[rev-vdW-DF2//r²SCAN+rVV10] α-quartz SiO2(0001) with 9.7 geminal silanols per nm², after replacing 3.5 OH per nm² by Cl, reaction OH(surface) + 1/2 Cl2(g) → Cl(surface) + 1/2 O2(g) + 1/2 H2(g), surface area of 1.44 nm² per cell (remark: not checked against measurements): average reaction energy from zero to this coverage = 2.01 eV
[rev-vdW-DF2//r²SCAN+rVV10] clean Al(100) surface after uptake of 3.1 F atoms/nm², reaction F(g) → F(surface), surface area of 1.27 nm² per cell (remark: r2SCAN+rVV10 missed its lab check; a rebuilt layer, which a real surface needn't reach): average reaction energy from zero to this coverage = -5.62 eV
[(RPA+rSE)@PBEsol//r²SCAN+rVV10] initially clean wurtzite ZnO(10-10) surface after adsorption of 6.0 HCl molecules per nm², reaction HCl(g) → HCl(surface, split or whole), surface area of 1.34 nm² per cell (remark: not checked against measurements): average reaction energy from zero to this coverage = -1.84 eV
[r²SCAN+rVV10] clean Cu(111) surface after uptake of 4.6 I atoms/nm², reaction I(g) → I(surface), surface area of 0.66 nm² per cell (remark: this method missed its lab check): average reaction energy from zero to this coverage = -3.12 eV
[RPBE//r²SCAN+rVV10] germanium (100) surface, initially bare with p(2×2) buckled dimers, with 12.5 × 10¹⁴ N atoms/cm² adsorbed, reaction N(g) → N(surface), surface area of 1.28 nm² per cell (remark: r2SCAN+rVV10 missed its lab check on metals; a rebuilt layer, which a real surface needn't reach): average reaction energy from zero to this coverage = -4.59 eV
[rev-vdW-DF2//r²SCAN+rVV10] clean W(110) surface after uptake of 14.2 Cl atoms/nm², reaction 1/2 Cl2(g) → Cl(surface), surface area of 0.85 nm² per cell (remark: r2SCAN+rVV10 missed its lab check; a rebuilt layer, which a real surface needn't reach): average reaction energy from zero to this coverage = -1.97 eV, mean energy change of the reaction on going from 10.6 nm⁻² to this coverage = -0.61 eV
[rev-vdW-DF2//r²SCAN+rVV10] rearranged form of bare β-Si3N4(0001), after replacing 4.0 N per nm² by 3 F each, reaction N(surface) + 3/2 F2(g) → 3 F(surface) + 1/2 N2(g), 1.50 nm² cell (remark: not checked against measurements; a rebuilt layer, which a real surface needn't reach; its edge-sharing tetrahedra may be unusually reactive): average reaction energy from zero to this coverage = -13.36 eV
[rev-vdW-DF2//r²SCAN+rVV10] Ru(0001) surface with a (2×2) quarter-monolayer oxygen overlayer at hcp sites and 4.0 subsequently adsorbed chlorine atoms per nm², reaction Cl(g) → Cl(surface), surface area of 1.01 nm² per cell (remark: r2SCAN+rVV10 missed its lab check; a rebuilt layer, which a real surface needn't reach): average reaction energy from zero to this coverage = -3.53 eV